Calculated properties

Crystal & Symmetry & Method & Average bond length from Sn to its 6 closest atoms [angstrom] \\
\hline
Pb4Hf2ZrSnO12 & Amm2 & DFT (PBEsol) & 2.065 \\
Sn$_{4}$S$_{3}$Se$_{3}$Te$_{2}$ & Pm & DFT (PBEsol) & 2.729 \\
HfZrSn2O8 & P-1 & DFT (PBEsol) & 2.072 \\